Simulation summary

## Y5Ge3C (space group P6_3/mcm)
hybrid DFT (HSE06) results
density of states within about 0.4 eV of the Fermi level: 0.415 states/eV per atom

## TaRu2(001) surface (space group I4_1/amd), 6.0 Å thin film
DFT (r2SCAN) results
mean distance to the nearest neighbour: 2.670 Å
distance between the film's outermost nuclei: 3.928 Å
shortest distance between two atoms: 2.641 Å

## Ba2SrAlO (space group P4/mmm)
hybrid DFT (HSE06) results
elastic constant C33: 67.98 GPa
elastic constant C44: 28.39 GPa
Poisson's ratio (Hill average): 0.239
longitudinal speed of sound in a polycrystal: 3.880 km/s
transverse speed of sound in a polycrystal: 2.271 km/s
elastic Debye temperature: 238.3 K

## orthorhombic perovskite ZnGeO3, selenium dopant on a zinc site (Se(Zn)), 1/8 substitution
TM results
remark: doubtful: it includes the strain energy of another functional's geometry
substitution energy: 4.37 eV

## WMn2Si (space group Fm-3m)
DFT-PBEsol results
energy of formation: -0.36 eV/atom

## PdNiGe (space group P4/nmm)
AM05 results
density of states within about 0.4 eV of the Fermi level: 0.224 states/eV per atom

## chalcopyrite CdSnAs2 (space group I-42d), bismuth dopant on a tin site (Bi(Sn)), 1/8 substitution
DFT (r2SCAN) results
lattice constant a: 6.168 Å
lattice constant c: 12.10 Å
mean distance from the doped site to its 4 nearest neighbours: 2.780 Å
change in volume per atom: 1.292 %

## InGa2Al5N8 (space group P-4m2), neutral nitrogen vacancy (V(N)) (next to 2 Al, 1 Ga and 1 In), supercell size: 32 atoms
hybrid DFT (HSE06) results
mean outward shift of the defect site's first shell of neighbours: -0.039 Å
largest shift of a host atom: 0.321 Å

## ZrPtSe2Te2 (space group Cm)
rev-vdW-DF2 results
energy of formation: -0.72 eV/atom

## RbNaZnS2 (space group C2/c), neutral Rb vacancy, 30-atom cell
DFT (r2SCAN) results
remark: doubtful: the moment doesn't fit the electron count, so bands are partly filled on this k-mesh
net spin moment of the cell: 0.820 μB
largest spin moment on one atom: 0.064 μB

## Sc4Ag2InAl(10-10) surface (space group R-3m), 4.2 Å thin film
DFT-PBEsol results
density of states within about 0.2 eV of the Fermi level: 1.310 states/eV per atom

## Sc5AsSe4(100) surface (space group Immm), 5.7 Å thin film
DFT-PBEsol results
surface energy: 1.07 J/m2

## Y5SbBi4 (space group Immm)
SevenNet-l3i5 (machine-learned potential) results
lowest optical phonon at the zone centre (negative if imaginary): 32.06 cm⁻¹

## LaMnGe (space group P4/nmm), tin dopant on a germanium site (Sn(Ge)), 1/8 substitution
DFT (LDA) results
remark: doubtful: it includes the strain energy of another functional's geometry
substitution energy: 0.41 eV

## IrCo2Al(110) surface (space group P4/mmm), 9.2 Å thin film
hybrid DFT (HSE06) results
work function: 4.35 eV

## ScPt3Ga3 (space group R-3)
DFT (r2SCAN) results
density of states within about 0.4 eV of the Fermi level: 0.269 states/eV per atom

## La2Pd4GeAs3 (space group P-4m2), neutral As interstitial, 30-atom cell
DFT (r2SCAN) results
largest shift of a host atom: 0.500 Å

## BaMgBiF(100) surface (space group P4/nmm), 13.9 Å thin film
HISS+SOC results
ionization energy: 3.36 eV

## Ba7SrGe4As8 (space group P1)
DFT (r2SCAN) results
mean electron mass: 0.53 m_e

## NbSe2 (space group P63/mmc), Bi substituting for Nb (site 2 of 2), 1 in 12
rev-vdW-DF2 results
density of states within about 0.4 eV of the Fermi level: 0.580 states/eV per atom

## Ga, (010) film, about 12 Å thick
optPBE-vdW results
work function: 4.43 eV

## Y2AuZn (space group P4/mmm), neutral yttrium antisite on the zinc site (Y(Zn)), 32 atoms per supercell, pure elements as reference
hybrid DFT (HSE06) results
remark: doubtful: it includes the strain energy of another functional's geometry
defect formation energy: 2.41 eV

## NaCoNi2O6 (space group C2/m), chlorine dopant on an oxygen site (Cl(O)) (site 1 of 2), 1/30 substitution
hybrid DFT (HSE06) results
computed widest gap near the Fermi level: 2.219 eV
computed gap between filled and empty levels: 2.219 eV
net spin moment of the cell: 1 μB
largest spin moment on one atom: 0.844 μB

## CaTlInPbBr6 (space group R3)
DFT-PBEsol results
shear modulus (Hill average): 5.15 GPa
Young's modulus (Hill average): 14.29 GPa
elastic constant C11: 32.19 GPa
elastic constant C12: 23.35 GPa
elastic constant C13: 17.96 GPa
elastic constant C33: 20.53 GPa